First-principles data

With r2SCAN, we obtain for the (010) surface of V5Ir (space group Cmmm) (18.7 Å film) a work function of 4.76 eV.

Calculations on the tetragonal VTe4 (100) surface (space group #124) (12.7 Å thick) with HISS+SOC yield a work function of 5.00 eV.